Compound  Space group  Method  Calculated direct band gap [eV]
monoclinic SrMn₄O₈  C2/m  r2SCAN+U  1.56
monoclinic Cu₂GeO₃  Cc  hybrid DFT (HSE06)  1.70